First-principles data

formula & symmetry & theory & remark & energy of mixing from Pd4CuAg and Ni4CuAg in the C2/m structure [meV/atom] \\
\hline
Ni7PdCu2Ag2 & P1 & r²SCAN & doubtful: it includes the strain energy of another functional's geometry & 9.182 \\